Computed values

[r2SCAN meta-GGA] barium holmium tantalate (I4/m) (remark: 4f moments left out): net magnetic moment = 0.00 μB per atom
[DFT (PBE)] Cs3LuBr6 (R-3c): net magnetic moment = 0.00 μB per atom
[r2SCAN meta-GGA] CoNpB4 (Pbam) (remark: the magnetic order is undecided): net magnetic moment = 0.72 μB per atom
[DFT (PBE)] holmium chromate (I41/amd) (remark: 4f moments left out): net magnetic moment = 0.17 μB per atom
[r2SCAN meta-GGA] NiMnAs (P63mc): net magnetic moment = 1.37 μB per atom
[r2SCAN meta-GGA] AlCo2FeMn4 (P4/nmm): net magnetic moment = 0.00 μB per atom
[r2SCAN+rVV10] CrNaBrCl2 (Cc): net magnetic moment = 0.80 μB per atom
[DFT (PBE)] Al4Fe8Th (I4/mmm): net magnetic moment = 1.21 μB per atom